DFT (PBEsol) gives Al₃MnSi₂Y₃ [P6̄2m, #189] a DOS within ~0.4 eV of EF of 0.518 states/eV per atom, a DOS spin polarization near EF of -44.01 %, a largest local spin magnetic moment μ_spin of 2.114 μ_B, a magnetocrystalline anisotropy energy (positive for an easy axis) of -0.032 meV atom⁻¹, a magnetocrystalline anisotropy energy per unit volume (positive values favor an easy axis) of -0.273 MJ/m³ and an orbital moment m_orb of the most strongly magnetic element of 0.041 μ_B.

r2SCAN-L gives Cl₆Cs₂TiTl [Fm3̄m, #225] a largest local spin magnetic moment μ_spin of 0.879 μ_B.

r2SCAN meta-GGA predicts that the As_Bi defect in BBiO₃ [P2₁/c, #14] (1 out of 8) (remark: doubtful: the cell isn't fully relaxed) has a substitution energy E_sub of 0.90 eV.

r2SCAN meta-GGA gives a (112̄0)-oriented surface of CuInS₂ [R3m, #160] (7.8 Å thick film) a calculated lowest direct bandgap of 0.551 eV. Experiment gives bulk CuInS2 (chalcopyrite, I-42d) a band gap of 1.53 eV (300 K).

TASK gives a (101̄0)-oriented surface of GaIrSc [P6̄2m, #189] (6.1 Å thick film) a DOS within ~0.2 eV of EF of 0.543 states/eV per atom.

r2SCAN meta-GGA gives the neutral V_Cd defect (site 3 of 3) in Cd₃Hg₃S₅Se [P1, #1] (36 atoms per supercell, pure elements as reference) a ΔEf of 4.05 eV.

DFT-LDA gives a (101)-oriented surface of Al₃Fe₂Ir [P4/mmm, #123] (11.0 Å thick film) a DOS within ~0.2 eV of EF of 0.728 states/eV per atom, a DOS spin polarization near EF of -30.65 % and a largest local spin magnetic moment μ_spin of 2.739 μ_B.

DFT (PBEsol) predicts that BRh₆Zn₅ [Immm, #71] (remark: without LO-TO splitting) has a highest phonon wavenumber at q = 0 (without LO–TO splitting) of 318 cm^-1.

EV93 predicts that a (100)-oriented surface of Fe₂Nd₂O₃Se₂ [I4/mmm, #139] (3.9 Å thick film) has a DOS within ~0.2 eV of EF of 0.290 states/eV per atom, a DOS spin polarization near EF of 22.18 % and a largest local spin magnetic moment μ_spin of 3.308 μ_B.

DFT (PBEsol) gives the (010) surface of BiNbO4 [C2/c] (5.6 Å film) an ionization energy of 7.52 eV.

DFT (PBEsol) gives the neutral V_Ga defect in Ga₃In₃O₁₂W [R3, #146] (38-atom simulation cell) a calculated ε(lowest unoccupied) − ε(highest occupied) of 0.000 eV.

DFT (PBEsol) predicts that HgMg₂SSe₃Zn [Cm, #8] has an average distance d_avg from Se to the 4 nearest atoms of 2.557 Å and an average distance d_avg from S to the 4 nearest atoms of 2.454 Å.

WC gives the (110) surface of Mg3AuZn2 [P4/mmm] (9.3 Å film) (remark: doubtful: it includes the strain energy of another functional's geometry) a γ_surf of 0.98 J m⁻².

SOGGA11 gives a neutral Co vacancy (13-fold site) in Co3Cu3Al8 [P-1] (28-atom cell) (remark: doubtful: the average over energy may be far from the value at the Fermi level itself, and can even change the other way) a DOS within ~0.4 eV of EF of 0.377 states/eV per atom.

DFT-LDA predicts that the neutral Oᵢ defect in MgMo₂Si₂ [P4/mbm, #127] (30 atoms per supercell, pure elements as reference) (remark: doubtful: it includes the strain energy of another functional's geometry) has a ΔEf of -1.95 eV.

HISS predicts that a (010)-oriented surface of Au₂LaNi [Cmcm, #63] (14.6 Å thick film) has a DOS within ~0.2 eV of EF of 0.417 states/eV per atom.

BEEF-vdW predicts that Au₄Cu₃In [C2/m, #12] has a DOS within ~0.4 eV of EF of 0.301 states/eV per atom.

r2SCAN meta-GGA predicts that the S_Sb defect in N₂SbU₂ [P3̄m1, #164] (1 out of 6) has a DOS within ~0.4 eV of EF of 0.790 states/eV per atom, a DOS spin polarization near EF of 86.45 %, a net magnetic moment of the simulation cell (spin only) of 19.64 μ_B and a largest local spin magnetic moment μ_spin of 1.450 μ_B.

HSE06 hybrid DFT predicts that the Ge_O defect (site 3 of 4) in β-O₄SiSr₂ (1 out of 16) has a substitution energy E_sub of 8.53 eV.

HSE06 hybrid DFT predicts that a (111)-oriented surface of L12 Ir₃Ti (11.1 Å thick film) has a work function Φ of 4.96 eV.

HSE06 hybrid DFT gives a (010)-oriented surface of CaIn₄MgNi₂ [Amm2, #38] (6.3 Å thick film) a work function Φ of 3.73 eV.

DFT (PBEsol) predicts that the neutral V_Mo defect (3-fold site) in AlC₂MoNb₂ [P3m1, #156] (48-atom simulation cell) has a DOS within ~0.4 eV of EF of 0.407 states/eV per atom.

DFT (PBEsol) predicts that a (100)-oriented surface of KNaO₅SmTa [P4/nmm, #129] (8.5 Å thick film) has a calculated band gap Eg of 0.00 eV.

r2SCAN-L gives CuMoRh₂ [I4/mmm, #139] a DOS within ~0.4 eV of EF of 0.631 states/eV per atom.

DFT (PBEsol) predicts that AgAu₄Pd₄ [I4/mmm, #139] has a DOS within ~0.2 eV of EF of 0.622 states/eV per atom, a shear modulus (VRH average) of 47.41 GPa, a Hill Young's modulus EH of 130.8 GPa, a C11 of 268.0 GPa, a C12 of 118.2 GPa and a C13 of 159.9 GPa.

PET-OMat-S (machine-learned potential) predicts that the neutral Hf_Nb defect in C₄Hf₂NbTi [R3m, #160] (32 atoms per supercell, pure elements as reference) has a ΔEf of -0.76 eV.

mBEEF predicts that Pb substituting for Hf in ScHfN2 [P4/mmm] (1 in 8) has a DOS within ~0.4 eV of EF of 0.186 states/eV per atom.

HSE06 hybrid DFT gives the Bi_Pb defect in O₆PbRa₂Te [Fm3̄m, #225] (1 out of 4) a calculated maximum bandgap in the neighbourhood of the Fermi energy of 1.942 eV and a calculated ε(lowest unoccupied) − ε(highest occupied) of 0.000 eV.

PBEsol0 gives a neutral O interstitial in LiMnO2 [Fddd] (32-atom cell) a calculated maximum bandgap in the neighbourhood of the Fermi energy of 4.122 eV, a calculated ε(lowest unoccupied) − ε(highest occupied) of 4.122 eV, a net magnetic moment of the simulation cell (spin only) of 0.000 μ_B and a largest local spin magnetic moment μ_spin of 3.443 μ_B.

MS-PBEl predicts that the neutral Oᵢ defect in GaIrO₄ [I4₁md, #109] (24 atoms per supercell, pure elements as reference) (remark: doubtful: it includes the strain energy of another functional's geometry) has a ΔEf of 3.59 eV.

DFT (PBEsol) predicts that Al3Ga2NP4 [Imm2] has a heat of formation of -0.50 eV atom⁻¹.

SCAN+rVV10 predicts that the neutral V_Rh defect (site 1 of 2) in Al₂RhRu₂Ta [P4mm, #99] (48 atoms per supercell, pure elements as reference) (remark: doubtful: it includes the strain energy of another functional's geometry) has a ΔEf of 3.05 eV.